Computed values

We ran MEAM (force field) on monoclinic NiTi (remark: doubtful: it relaxed to a cell whose proportions differ from the given one's by over 8%; without LO-TO splitting) and found that its top zone-centre optical mode is 309 1/cm.
When MgZn5S4Te2 (space group Cm) (on the lattice of CdZn5S4Te2) is calculated with PBEsol (remark: without LO-TO splitting), the top zone-centre optical mode is 335 1/cm.
We ran HSE06 on Ag3 Ni2 Rh1 (space group P4/mmm, #123) (constrained to the RhNi$_{2}$Zn$_{3}$ lattice) (remark: doubtful; without LO-TO splitting) and found that its top zone-centre optical mode is 290 1/cm.
When Cd3 Mg1 S1 Te3 (space group Amm2, #38) is calculated with PBEsol (remark: without LO-TO splitting), the top zone-centre optical mode is 274 1/cm.